Simulation summary

Calculations on diffusion of the pair of substitutional Sn and a vacancy on Cu sites along the (112)[1-10] symmetric tilt grain boundary in θ-CuAl2 with PBEsol (remark: not checked against measurements; the defect's lowest form includes an antisite, and might come apart) yield a segregation energy from the same defect in bulk CuAl2 (negative if bound) of -0.72 eV.